Computed values

* monoclinic Ag3TcI2Cl6 (space group C2/m, no. 12): r²SCAN+rVV10 cell volume per atom 25.4 A^3/atom